{"compound": "SrPtO3", "space_group": "R-3", "system": "(11-20) surface, 8.3 Å film", "method": "HSEsol+SOC", "calculated bandgap energy [eV]": 2.28}
{"compound": "monoclinic RbAuBr4", "space_group": "P21/c, no. 14", "system": "(001) surface plane, 13.1 Å thick film", "method": "sX-LDA", "calculated bandgap energy [eV]": 1.91}
{"compound": "monoclinic RhSeI", "space_group": "P21/m, no. 11", "method": "HSE06+D3", "calculated bandgap energy [eV]": 1.59}
{"compound": "NbPtS2Se2", "space_group": "Pm", "system": "sheet, 3 layers", "method": "HSE06+D3(BJ)", "calculated bandgap energy [eV]": 0.00}